Calculated properties

r²SCAN+rVV10 run on C28H18N4O8Zn2 [#2] finished: NN H–C separation = 1.07 Å, NN C–O separation = 1.24 Å, NN N–C separation = 1.32 Å, first-neighbor distance r(C–C) = 1.36 Å, NN Zn–O separation = 1.92 Å
r²SCAN run on LaAg2F6 [#12] (remark: elastically unstable) finished: elastic modulus c11 = 47.8 GPa, elastic modulus c12 = 27.8 GPa, elastic modulus c13 = 48.4 GPa, elastic modulus c22 = 115 GPa, elastic modulus c23 = 30.6 GPa, elastic modulus c33 = 81.7 GPa
r²SCAN run on Pd3PtAl3Si [R3] finished: absorptive part of the interband relative permittivity at 3 eV = 16, absorptive part of the interband relative permittivity at 5 eV = 6.7
r²SCAN run on Sr2Zn2SnSi [P-6m2] finished: elastic modulus c11 = 116 GPa, elastic modulus c12 = 26.6 GPa, elastic modulus c13 = 26.4 GPa, elastic modulus c33 = 61.7 GPa, elastic modulus c44 = 32.2 GPa